As measured, TlI (Pm-3m) has a density of 7.45 g/cm³ (cubic, calculated from crystal structure). As measured, TlI (Cmcm) has a band gap of 2.8 eV. HSE06+D3 gives cubic thallium(I) iodide (Pm-3m) a calculated least direct gap of 2.48 eV, a density of 7.76 g/cm³ and an energy above competing phases of 8 meV/atom. DFT (r2SCAN) predicts that Y13Ni2Ga4 (Immm) (no spin) has a density of 4.94 g/cm³, a cohesive energy of 4.20 eV/atom and a states at Fermi level of 1.28 per eV per atom. DD-r2SCANH gives ScAlF6 (Fm-3m) a calculated band gap of 13.88 eV. r2SCAN+U predicts that CuCo3O6 (R32) has a largest atomic moment of 0.95 μB, a magnetisation of 0.00 T and a lead of parallel spins over the best other order of -8 meV per magnetic atom. hybrid DFT (HSE06) predicts that SiICl2 (C2/m) has a calculated least direct gap of 4.78 eV. DFT (r2SCAN) gives a neutral O vacancy in BaTaO3 (Pm-3m) an energy of a vacancy of the most electronegative element of 6.89 eV and a change of the net moment by a vacancy of 0.00 μB. r2SCAN+rVV10 predicts that Lu2Bi2Hf3S12 (C2/m) has an exfoliation energy of 18.4 meV/Å². r2SCAN+rVV10 predicts that KBa2Te3 (C2/m) has a density of 4.66 g/cm³, an energy above competing phases of 35 meV/atom and a cohesive energy of 3.86 eV/atom. hybrid DFT (HSE06) gives potassium sulfite (P-3m1) a calculated least direct gap of 6.57 eV. DFT (r2SCAN) predicts that Li4Sn3O8 (C2/m) has a density of 5.17 g/cm³, an energy above competing phases of 86 meV/atom and a cohesive energy of 4.52 eV/atom. DFT (r2SCAN) gives ScCuSn (P63mc) (no spin) a calculated band gap of 0.00 eV. DFT (PBE) predicts that SnPSe3 (P21/c) has a net moment of 0.00 μB/atom. DFT (r2SCAN) gives CsNaCu6S4 (R3m) an electronic permittivity by r2SCAN of 4.82. DFT (PBE) gives TlSbSe2 (P21/m) a net moment of 0.00 μB/atom. DD-r2SCANH gives K3P (P63/mmc) a calculated band gap of 1.35 eV. DFT (r2SCAN) predicts that CsLaCdTe3 (Cmcm) has an energy of formation of -1.39 eV/atom.